## Si(100)-(2×1) passivated with one Cl per dimer atom (two per dimer), etch step (*Ge)2(*GeCl)SiCl + Cl(g) → (*Ge)2SiCl2 + *GeCl• (Cl• breaking the Si-Ge dimer bond, from the Si side; Ge in place of three of the site's Si neighbours), 1.18 nm² supercell
r2SCAN+rVV10 results
remark: a structure isn't fully relaxed; its electronic state is in doubt; other bonds change too; the etchant has already bound at the start; the saddle may be that of another motion
zero-point correction to the activation barrier (from an intermediate): -0.02 eV

## α-cristobalite SiO2(101) with 4.9 single silanols per nm², etch step (*CH2)2(*O)SiF + H(g) → (*CH2)(*O)SiF• + *CH3 (H• breaking the Si-C back bond, from the C side; CH2 in place of two of the site's O neighbours), 1.63 nm² cell
r2SCAN+rVV10 results
ZPE correction to the activation energy from the adsorbed state: 0.06 eV
ΔZPE of the transition state relative to the separated reactants: 0.09 eV
ZPVE correction to the adsorption energy before reaction: 0.03 eV

## otherwise H-passivated Si(110) surface, reaction Si2H5* + H* → SiH2* + SiH4(g) (elimination from an adsorbed fragment; the group's SiH3 leaves with the other site's H, and its Si atom bonds to that site) at two bonded surface atoms (Ge-Si2H5 and Ge-H), cell area 1.25 nm²
r2SCAN+rVV10 results
zero-point correction to the activation barrier: -0.08 eV
zero-point correction to the reaction energy (to the separated products): -0.04 eV

## β-phase Si3N4 (0001) surface functionalized with NH2 at 6.0 groups/nm² and NH at 6.0 groups/nm², etch step (*N)2(*NH)SiF + HCl(g) + NH3(g) → (*N)2SiClF···*NH2 + NH3(g) (HCl adding across the Si-N back bond (to *NH), with NH3 as the proton's relay), cell area 1.50 nm²
r2SCAN+rVV10 results
remark: the saddle covers only a later part of the step
zero-point correction to the activation barrier (from the start of the path): -0.08 eV
ΔZPE (separated reactants → TS): 0.15 eV

## β-Ga2O3(010) slab with a fluorinated surface holding 11.6 F per nm², ligand transfer F* + SiBr4 → Br* + SiFBr3, which hands Br to a top Ga atom (originally bonded to 3 F and 2 O), 1.37 nm² supercell
r2SCAN+rVV10 results
remark: the saddle covers only part of the step; the surface is metastable, as it has a lower form
ZPE correction to the activation energy from the adsorbed state: -0.01 eV
ΔZPE of the transition state relative to the separated reactants: 0.01 eV

## bare (10-10) surface of wurtzite ZnO, etch step CF4(g) → CF3 (on 1 O) + F (on 2 Zn) (CF4 breaking its C-F bond), cell area 1.34 nm²
r2SCAN+rVV10 results
zero-point energy correction to the barrier relative to the adsorbed reactant: -0.05 eV
ΔZPE (separated reactants → TS): -0.03 eV
change in zero-point energy upon adsorption, before reaction: 0.01 eV
ZPE correction to the reaction energy (separated reactants → product): 0.00 eV

## clean Si(001)-2×1, with one Sb atom in the nearest like top site that isn't bonded to the site, reaction BH3(g) → BH2* + H* (dissociative adsorption) at the two atoms of one dimer (bare Si and bare Si), 2.36 nm² cell
r2SCAN+rVV10 results
ZPE correction to the activation barrier, relative to the adsorbed state: -0.05 eV
ZPE(TS) − ZPE(separated reactants): 0.06 eV
change in zero-point energy on adsorption, before reaction: 0.10 eV
zero-point energy correction to the reaction energy from the separated reactants to the product: 0.07 eV

## H-terminated Si(001)-(2×1) apart from the reaction site, with one subsurface Ga atom directly below the reaction site, reaction Si2H6(g) → SiH3* + SiH3* (dissociative adsorption) at the two atoms of one dimer (bare Si and bare Si), 2.36 nm² supercell
r2SCAN+rVV10 results
ZPE correction to the activation barrier, relative to the adsorbed state: -0.06 eV
ZPE(TS) − ZPE(separated reactants): -0.04 eV
change in zero-point energy on adsorption, before reaction: 0.02 eV
zero-point energy correction to the reaction energy from the separated reactants to the product: 0.03 eV

## bare anatase TiO2(101) surface, etch step NF3(g) → F (on 1 Ti) + F (on 2 Ti) + NF (on 1 O), which frees NOF (NF3 breaking its N-F bond), 1.16 nm² supercell
r2SCAN+rVV10 results
ZPE correction to the activation energy from the adsorbed state: -0.06 eV
ΔZPE of the transition state relative to the separated reactants: -0.02 eV
ZPVE correction to the adsorption energy before reaction: 0.04 eV
zero-point energy correction to the reaction energy, from separated reactants to product: -0.02 eV

## hydroxylated monoclinic HfO2(001), with 7.6 bridging OH per nm², reaction O-H* + SiMe3(NMe2) → O-SiMe3* + HNMe2 (first ligand exchange), 1.06 nm² cell
r2SCAN+rVV10 results
ZPE correction to the activation barrier, relative to the adsorbed state: 0.04 eV
ZPE(TS) − ZPE(separated reactants): 0.04 eV
change in zero-point energy on adsorption, before reaction: 0.00 eV
zero-point vibrational energy (ZPVE) correction to the reaction energy between separated reactants and separated products: 0.05 eV

## Ge(100)-(2×1) passivated with one Cl per dimer atom (two per dimer), etch step (*Ge)2GeCl2 + Cl(g) → (*Ge)GeCl3 + *Ge• (Cl• breaking the Ge-Ge back bond; once the site has reacted with 1 Cl2), 1.28 nm² supercell
r2SCAN+rVV10 results
remark: includes the strain of a crowded layer
ZPE correction to the activation energy from the adsorbed state: 0.00 eV

## otherwise unpassivated GaN(10-10) surface, reaction Al(CH3)3(g) + NH2* → NH(Al(CH3)2)* + CH4(g) (exchange with a surface group; the two bonds swap partners) at a surface Ga atom, co-adsorbed H on an adjacent N, slab supercell with 1.32 nm² surface area per side
r2SCAN+rVV10 results
ZPE correction to the activation barrier, relative to the adsorbed state: -0.17 eV
ZPE(TS) − ZPE(separated reactants): -0.03 eV
change in zero-point energy on adsorption, before reaction: 0.14 eV
zero-point vibrational energy (ZPVE) correction to the reaction energy between separated reactants and separated products: 0.02 eV